Calculations on solute La atoms in N1 Ta1 [P-6m2, no. 187] (chemical potentials bounded by the elemental phases or spontaneous vacancy formation, competing compounds not considered) with optB86b-vdW on r2SCAN geometries (remark: the same calculation in r2SCAN missed its lab check; a structure wasn't relaxed in its final electronic state; may not be converged with the cell's size; this route is in doubt) yield an activation energy for Ta-vacancy-mediated diffusion at equilibrium under Ta-rich conditions, referenced to the most stable site of 6.02 eV and an equilibrium activation energy Q for diffusion via Ta vacancies in the N-rich limit, measured from its lowest-energy site of 3.35 eV.